Simulation summary

| Compound | Space group | Case | measured | Theory | Remark | Result |
|---|---|---|---|---|---|---|
| LaScB2S6 | R-3 | - | - | PET-OMat-S+D3(BJ) (machine-learned potential) | - | elastic stiffness coefficient c44 12.06 GPa; Poisson's ratio (Voigt–Reuss–Hill average) 0.419; longitudinal wave velocity of the polycrystalline aggregate 5.162 km/s; polycrystalline shear wave velocity 1.922 km/s; θ_D^el 233.6 K |
| CrZr3N4 | R-3m | - | - | MACE-MPA-0 (machine-learned potential) | - | elastic stiffness coefficient c44 123.1 GPa |
| TiTaCo6 | P4/mmm | - | - | SevenNet-l3i5 (machine-learned potential) | - | elastic stiffness coefficient c44 86.11 GPa; Poisson's ratio (Voigt–Reuss–Hill average) 0.351; longitudinal wave velocity of the polycrystalline aggregate 5.154 km/s; polycrystalline shear wave velocity 2.469 km/s; θ_D^el 362.0 K |
| Cd2Sn2SSe3 | R3m | - | - | PET-MAD-S 1.6 (machine-learned potential) | - | elastic stiffness coefficient c44 27.41 GPa |
| Zr4In2BO | P-3m1 | - | - | PET-OMat-S (machine-learned potential) | - | elastic stiffness coefficient c44 51.28 GPa |
| Pb6PAs3 | R-3m | - | - | DFT-PBEsol | - | elastic stiffness coefficient c44 10.89 GPa |
| NbSnC2 | P-4m2 | - | - | MACE-MPA-0 (machine-learned potential) | - | elastic stiffness coefficient c44 33.99 GPa; Poisson's ratio (Voigt–Reuss–Hill average) 0.336; longitudinal wave velocity of the polycrystalline aggregate 4.586 km/s; polycrystalline shear wave velocity 2.278 km/s; θ_D^el 304.5 K |
| LaTlSSe | R3m | - | - | MACE-MPA-0 (machine-learned potential) | - | elastic stiffness coefficient c44 16.02 GPa; Poisson's ratio (Voigt–Reuss–Hill average) 0.283; longitudinal wave velocity of the polycrystalline aggregate 3.177 km/s; polycrystalline shear wave velocity 1.748 km/s; θ_D^el 183.8 K |
| LuS | Fm-3m | lattice parameters set to YS values | - | DFT-PBE | - | elastic stiffness coefficient c44 11.39 GPa; Poisson's ratio (Voigt–Reuss–Hill average) 0.328 |
| face-centered cubic Hf | - | - | - | DFT-r2SCAN | - | elastic stiffness coefficient c44 72.43 GPa |
| Tl4As3 | R-3m | - | - | PET-OMat-S (machine-learned potential) | - | elastic stiffness coefficient c44 9.79 GPa; Poisson's ratio (Voigt–Reuss–Hill average) 0.373; longitudinal wave velocity of the polycrystalline aggregate 2.168 km/s; polycrystalline shear wave velocity 0.974 km/s; θ_D^el 108.2 K |
| CrMoC | P3m1 | - | - | SevenNet-l3i5 (machine-learned potential) | - | elastic stiffness coefficient c44 74.87 GPa; Poisson's ratio (Voigt–Reuss–Hill average) 0.374; longitudinal wave velocity of the polycrystalline aggregate 6.925 km/s; polycrystalline shear wave velocity 3.107 km/s; θ_D^el 463.3 K |
| Ta2RuFe | P4/mmm | - | - | MACE-MPA-0 (machine-learned potential) | - | elastic stiffness coefficient c44 78.52 GPa; Poisson's ratio (Voigt–Reuss–Hill average) 0.369; longitudinal wave velocity of the polycrystalline aggregate 4.703 km/s; polycrystalline shear wave velocity 2.140 km/s; θ_D^el 290.8 K |
| Fe2CoNi | P-6m2 | - | - | SevenNet-0 (machine-learned potential) | - | elastic stiffness coefficient c44 52.12 GPa; Poisson's ratio (Voigt–Reuss–Hill average) 0.359; longitudinal wave velocity of the polycrystalline aggregate 5.700 km/s; polycrystalline shear wave velocity 2.672 km/s; θ_D^el 399.2 K |
| Li2HfMoO6 | R3 | - | - | PET-OMAD-S (machine-learned potential) | - | elastic stiffness coefficient c44 69.46 GPa; Poisson's ratio (Voigt–Reuss–Hill average) 0.241; longitudinal wave velocity of the polycrystalline aggregate 5.744 km/s; polycrystalline shear wave velocity 3.357 km/s; θ_D^el 505.6 K |
| RuCoIr | I4mm | - | - | PET-OMat-S (machine-learned potential) | - | elastic stiffness coefficient c44 212.1 GPa; Poisson's ratio (Voigt–Reuss–Hill average) 0.220; longitudinal wave velocity of the polycrystalline aggregate 5.631 km/s; polycrystalline shear wave velocity 3.376 km/s; θ_D^el 472.3 K |
| RbGe2AsBr2 | P-6m2 | - | - | DFT-r2SCAN | - | elastic stiffness coefficient c44 20.73 GPa; Poisson's ratio (Voigt–Reuss–Hill average) 0.310; longitudinal wave velocity of the polycrystalline aggregate 3.452 km/s; polycrystalline shear wave velocity 1.812 km/s; θ_D^el 197.9 K |
| Ta2VC3 | P-6 | - | - | PET-OMat-S (machine-learned potential) | - | elastic stiffness coefficient c44 117.1 GPa |
| PbGe3 | R3m | - | - | PET-OMAD-S (machine-learned potential) | - | elastic stiffness coefficient c44 15.93 GPa; Poisson's ratio (Voigt–Reuss–Hill average) 0.327; longitudinal wave velocity of the polycrystalline aggregate 3.341 km/s; polycrystalline shear wave velocity 1.695 km/s; θ_D^el 188.1 K |
| GeSnS4 | I-4 | - | - | MACE-MPA-0 (machine-learned potential) | - | elastic stiffness coefficient c44 17.63 GPa; Poisson's ratio (Voigt–Reuss–Hill average) 0.241; longitudinal wave velocity of the polycrystalline aggregate 3.159 km/s; polycrystalline shear wave velocity 1.845 km/s; θ_D^el 202.4 K |
| CSi3 | P-4m2 | - | - | MACE-MPA-0 (machine-learned potential) | doubtful: it relaxed to a cell whose proportions differ from the given one's by over 8% | elastic stiffness coefficient c44 60.23 GPa |
| Co3Au3Sn2 | P-6m2 | - | - | PET-OMat-S (machine-learned potential) | - | elastic stiffness coefficient c44 45.39 GPa; Poisson's ratio (Voigt–Reuss–Hill average) 0.419 |
| In3Sb2As | I-4m2 | - | - | r²SCAN+D4 | doubtful | elastic stiffness coefficient c44 29.51 GPa; Poisson's ratio (Voigt–Reuss–Hill average) 0.302; Vickers hardness H_V from an empirical formula 3.349 GPa; longitudinal wave velocity of the polycrystalline aggregate 3.726 km/s; polycrystalline shear wave velocity 1.984 km/s; θ_D^el 206.7 K |
| Ba2Ag2PSb | P-6m2 | lattice parameters set to Ba2Ag2PAs values | - | SevenNet-0 (machine-learned potential) | - | elastic stiffness coefficient c44 20.63 GPa |
| cubic perovskite KPbCl3 | - | - | - | DFT-PBE | - | elastic stiffness coefficient c44 3.55 GPa; Poisson's ratio (Voigt–Reuss–Hill average) 0.336; longitudinal wave velocity of the polycrystalline aggregate 3.224 km/s; polycrystalline shear wave velocity 1.602 km/s; θ_D^el 160.8 K |
| Mg3ZnSe4 | P3m1 | - | - | PET-OMAD-S (machine-learned potential) | - | elastic stiffness coefficient c44 12.40 GPa; Poisson's ratio (Voigt–Reuss–Hill average) 0.366; longitudinal wave velocity of the polycrystalline aggregate 4.276 km/s; polycrystalline shear wave velocity 1.968 km/s; θ_D^el 225.2 K |
| TiMoMn2 | Fm-3m | - | - | DFT-PBE | - | elastic stiffness coefficient c44 82.35 GPa; Poisson's ratio (Voigt–Reuss–Hill average) 0.296; longitudinal wave velocity of the polycrystalline aggregate 6.843 km/s; polycrystalline shear wave velocity 3.684 km/s; θ_D^el 518.7 K |
| HfO2 | P42/nmc | - | HfO2 (phase not stated): Poisson's ratio = 0.25 (bulk value) | PET-OMat-S+D3(BJ) (machine-learned potential) | - | elastic stiffness coefficient c44 26.61 GPa; Poisson's ratio (Voigt–Reuss–Hill average) 0.330 |
| rock-salt ThS | - | - | - | rVV10 | - | elastic stiffness coefficient c44 7.62 GPa; Poisson's ratio (Voigt–Reuss–Hill average) 0.367 |
| CoCu | P-6m2 | - | - | MACE-MPA-0 (machine-learned potential) | - | elastic stiffness coefficient c44 46.97 GPa; Poisson's ratio (Voigt–Reuss–Hill average) 0.337; longitudinal wave velocity of the polycrystalline aggregate 5.210 km/s; polycrystalline shear wave velocity 2.581 km/s; θ_D^el 382.8 K |
| Hg4Se3Te | P3m1 | - | - | Stillinger-Weber (force field) | - | elastic stiffness coefficient c44 15.68 GPa; Poisson's ratio (Voigt–Reuss–Hill average) 0.343; longitudinal wave velocity of the polycrystalline aggregate 2.929 km/s; polycrystalline shear wave velocity 1.431 km/s; θ_D^el 154.9 K |
| Ca2Sb | I4/mmm | lattice parameters set to La2Sb values | - | DFT-PBEsol | - | elastic stiffness coefficient c44 22.38 GPa; Poisson's ratio (Voigt–Reuss–Hill average) 0.167; longitudinal wave velocity of the polycrystalline aggregate 4.157 km/s; polycrystalline shear wave velocity 2.628 km/s; θ_D^el 273.1 K |